Crystal & Symmetry & Case & Method & Work function [eV] \\
\hline
Sc2TiRh3 & #123 & (110) surface, 8.8 Å film & GGA-PBEsol & 4.12 \\
Mg2RhAl3 & #194 & (10-10) surface, 4.5 Å film & GGA-PBEsol & 3.91 \\
La6CO5 & #12 & (010) surface, 5.5 Å film & HISS & 2.63 \\
CrIr2 & P-62m & (10-10) surface, 18.5 Å film & GGA-PBEsol & 5.07 \\